First-principles data

crystal, symmetry, case, functional, strain normal to the (001) plane [%]
Nb4VRh5, P4/mmm, -0.75% biaxial strain in the (001) plane, r2SCAN, 0.671
Ga3NAs2, I-4m2, +1.6% biaxial strain in the (001) plane, r2SCAN, -1.521
Mn2CoInN, "P4/mmm, tetragonal", +2% equibiaxial strain in (001), PBEsol, -1.784
Co4Ga, "I4/m, tetragonal", -3.6% equibiaxial strain in (001), PBEsol, 4.516
FePt2Zn, "P4/mmm, tetragonal", +1.2% equibiaxial strain in (001), PBEsol, -1.468
Mg5NiIn, "P4/mmm, tetragonal", -0.75% equibiaxial strain in (001), r2SCAN, 1.042
La4PSe3, "I4/mmm, tetragonal", +2.25% equibiaxial strain in (001), r2SCAN, -0.550
GdCdAsO, "P4/nmm, tetragonal", -1.6% equibiaxial strain in (001), PBEsol, 1.447
MnNi5Fe2, "I4/mmm, tetragonal", -1% equibiaxial strain in (001), PBEsol, 1.034
CrCu2ZnN, "P4/mmm, tetragonal", -3% equibiaxial strain in (001), PBEsol, 1.742
HfGa2-type TiAl2, -, +0.75% equibiaxial strain in (001), r2SCAN, -0.430
Ag5FCl4, I4/mmm, +2.4% biaxial strain in the (001) plane, r2SCAN, -2.100
lead zirconate titanate 50/50 (Pb2ZrTiO6), "Pmm2, orthorhombic", -1.5% equibiaxial strain in (001), PBEsol, 2.852
La2Ni2SnSiAs2, "P4mm, tetragonal", -1% equibiaxial strain in (001), r2SCAN, 0.848
CrNbCN, "P4/mmm, tetragonal", +0.8% equibiaxial strain in (001), PBEsol, -0.267
MgCdZn2S4, "I-42m, tetragonal", +1.5% equibiaxial strain in (001), HSE06, -1.889